Computed values

The band of the bend of OH bonded to Hf (2 modes per cell) at the reacting site before the step Hf-O-H* + Ti(OMe)4 → Hf-O-Ti(OMe)3* + MeOH (earlier: HfCl4 binds at O-H and loses Cl as HCl, then H2O replaces the grafted group's Cl with OH, releasing HCl (three times)) on Q³ α-cristobalite SiO2(101) surface (4.9 SiOH nm⁻²) (1.6 nm² cell) was studied in r2SCAN+rVV10 (remark: such values missed their lab check in r2SCAN+rVV10; less sure, as it couples to atoms that were held), where its mean harmonic wavenumber weighted by IR intensity equals 645 1/cm and its harmonic vibrational frequency upon H-to-D isotopic substitution equals 480 1/cm.